Within mBJ, Mg2AsI (P3m1) is found to have a computed widest gap near the Fermi level of 2.532 eV and a computed gap between filled and empty levels of 2.532 eV.
Within LDA, InAlAsN (P3m1, No. 156) (remark: doubtful: it includes the strain energy of another functional's geometry) is found to have a formation energy of -0.2 eV/atom.